Calculated properties

| Formula | Symmetry | Method | Hill-averaged shear modulus G_H [GPa] | Modulus of elasticity (Hill average) [GPa] | Elastic modulus C11 [GPa] | Elastic modulus C12 [GPa] | Elastic modulus C13 [GPa] | Elastic modulus C33 [GPa] |
|---|---|---|---|---|---|---|---|---|
| rhombohedral LaGaB2O6 | R-3 | SevenNet-0 (machine-learned potential) | 52.69 | 140.1 | 266.2 | 115.4 | 92.00 | 155.6 |